Computed values

formula & symmetry & method & result \\
\hline
cobalt digermanide (CoGe$_2$) & C2/m & PET-OMat-S (machine-learned potential) & volume per atom 14.8 Å³ per atom \\
C$_{13}$H$_6$Cl$_2$N$_3$O$_2$ & P2$_1$/c & N12-SX & calculated E$_g$^dir 1.145 eV \\